Calculated properties

Crystal; Symmetry; System; Theory; Remark; Result
Ga3Al2P4Sb(100) surface; Imm2; slab thickness = 7.9 Å; GGA-PBEsol; -; E_vac − E_CBM 4.27 eV
V2Co2Zn(100) surface; P4/mbm; slab thickness = 10.1 Å; r²SCAN; doubtful; magnetization M 0.33 μB/atom